formula, symmetry, case, method, average volume per atom [A^3/atom]
AlCNi3, Pm-3m, "biaxial ε_∥ = -0.75%, (001) plane", PBEsol, 10.3
GaAlSb2, Cm, -1.5% uniaxial strain along [010], r2SCAN, 29.0
HfSi4CGe4, R3m, -, PBE, 19.8
Sc4Co7Ge6, Im-3m, +1.6% [111] uniaxial strain, r2SCAN, 14.0